## NbOs2Ir (P4/mmm)
r²SCAN results
net moment: 0.00 μB per atom

## NbBe12 (I4/mmm)
r²SCAN results
net moment: 0.00 μB per atom

## monoclinic AgCsCl2 (C2/c, no. 15)
r²SCAN results
density: 4.00 g/cm³
cohesive energy: 2.99 eV/atom

## LiBeN (I-4m2)
HSE results
calculated least direct gap: 1.89 eV

## orthorhombic ZrPbF6 (Cmme, no. 67)
r²SCAN+rVV10 results
mean voltage with Li down to 1.5 V: 2.53 V
capacity for Li down to 1.5 V: 130 mAh/g
change of volume with Li down to 1.5 V: 12 %

## soda niter (NaNO3)
DD-r²SCANH results
calculated band gap: 8.54 eV

## tetragonal ZrLiKF6 (P4/nmm, no. 129)
r²SCAN results
energy of formation: -3.67 eV per atom

## orthorhombic WV4O13 (Pmm2, no. 25), spin polarisation off
r²SCAN results
volume: 12.9 Å³ per atom